Computed values

- Sc3Ga2Al in Cmmm: DFT-r2SCAN magnitude of the Al quadrupole coupling constant 0.832 MHz, position of the highest-frequency peak in the aluminum NQR spectrum 0.242 MHz
- Sc4MgGa3 in R-3m: DFT-r2SCAN worst-axis resistivity scaling figure of merit ρ0 × λ 24.5 ×10⁻¹⁶ Ω m²
- MnRh4Al3 in I4/mmm: DFT-r2SCAN net magnetization 0.6 μB per atom
- La3Au9Sn2 in Immm: DFT-r2SCAN average Bader charge of La 1.71 e, average Bader charge of Au -0.67 e, average Bader charge of Sn 0.45 e
- TlEuOs2O8 in C2/c, 189Os Mössbauer spectrum: DFT-r2SCAN osmium isomer shift δIS (rel. to Ir-189 source) -1.07 mm/s
- Rh3AuGa2 in P4/mmm: DFT-r2SCAN partial DOS of Rh 4d states at EF per eV and Rh atom 0.74, partial DOS of Au 5d states at EF per eV and Au atom 0.21, partial DOS of Ga 4s states at EF per eV and Ga atom 0.014, partial DOS of Ga 4p states at EF per eV and Ga atom 0.10
- PtCu6Au5 in Immm: DFT-r2SCAN color coordinate L* 83, colour parameter a* 0.00, colour coordinate b* 9, chroma (C*ab) 9
- AcSCl in P2_1/c: r²SCAN+rVV10 computed minimum direct band gap 3.84 eV, computed Eg^SOC 3.77 eV
- Y2RuPd in Fm-3m: DFT-r2SCAN unscreened free-carrier plasma energy ħω_p 4.19 eV, lowest bulk plasmon energy 10.99 eV, plasmonic FOM (−Re ε/Im ε) at 633 nm 0.47, solar absorptivity of the opaque material 39 %, VLT (10 nm film) 36 %, mean imaginary part of the interband dielectric function from 800 to 2500 nm 39
- Ag8Au4Bi in Pmm2: DFT-r2SCAN worst-axis resistivity scaling figure of merit ρ0 × λ 23.3 ×10⁻¹⁶ Ω m²
- Sc5Co2Ir in I4/mcm: DFT-r2SCAN ⟨V_Bader⟩(Sc) 12.3 Å3, ⟨V_Bader⟩(Co) 23.3 Å3, ⟨V_Bader⟩(Ir) 39.1 Å3
- Rb3NbPo2Se2 in Fmm2: r²SCAN+rVV10 number of electrons in occupied 4p states per Rb atom 6.0, barycentre of the filled part of the Rb 4p band referenced to the valence band edge Ev -10.92 eV, number of electrons in occupied 4d states per Nb atom 3.9, barycentre of the filled part of the Nb 4d band referenced to the valence band edge Ev -2.10 eV, number of electrons in occupied 6p states per Po atom 4.8, barycentre of the filled part of the Po 6p band referenced to the valence band edge Ev -1.11 eV